When rutile MoO2 (P42/mnm) is calculated with r²SCAN, the net magnetization is 0.67 Bohr magnetons per atom. When SnReS3Se (P3m1, No. 156) is calculated with GGA-PBE (remark: doubtful: it includes the strain energy of another functional's geometry), the E_form is -0.04 eV/atom. When the Ni-Fe compound NiFe (Pm-3m, No. 221) is calculated with GGA-PBEsol, the net magnetization is 1.74 Bohr magnetons per atom. Experimentally, Fe0.5Ni0.5 (alloy, Fm-3m) has a saturation moment per atom of 1.56 μB (single crystal, 300 K, disordered, volume magnetization). When 4H-silicon carbide (initialized in form 1 of P63mc) is calculated with PET-OMAD-S (machine-learned potential), the total energy with respect to the R3m structure is 1.15 meV atom⁻¹.